DFT results

| Compound | Case | Functional | Remark | Molecular ΔE_ads (negative for binding) [eV] |
|---|---|---|---|---|
| amorphous SiO2 surface with an OH density of 4.1 nm⁻² | bis(cyclopentadienyl)cobalt adsorbed on a full inhibitor layer of (dimethylamino)trimethylsilane (bound by SiMe3(NMe2) + H* → SiC3H9* + C2H7N; 2.8 per nm²), less one molecule per cell,, 1.45 nm² of surface per supercell | HSE06-D3(BJ)//r²SCAN+rVV10 | not checked against measurements; one patch of a glass that a learned potential made; the slab has a lower form | -0.77 |